crystal, system, theory, remark, result
O-precovered Mo(110) (10.7 O per nm²) with adsorbed MoOCl3, 1.12 nm² cell, RPBE//rev-vdW-DF2, "the same calculation in rev-vdW-DF2 missed its lab check on clean surfaces; the layer rearranges into a higher form than its reference, and a lower one may exist; an adsorbed state may be short-lived; it may split as it lands; a ligand has nearly left the adsorbed molecule; the layer has a lower arrangement that the search missed", adsorbate binding energy (negative = attractive) -0.79 eV; adsorption energy relative to that on the clean surface (positive = destabilized) 2.38 eV
N2H4 adsorbate on Ru(10-15) predosed with 2.2 tmm per square nanometre, "1.35 nm² cell, tmm: trimethylenemethane", RPBE//rev-vdW-DF2, the same calculation in rev-vdW-DF2 missed its lab check on clean surfaces; the layer rearranges into a lower form than its reference; the layer has a lower arrangement that the search missed; the search may have missed a lower arrangement of the layer, adsorbate binding energy (negative = attractive) -0.96 eV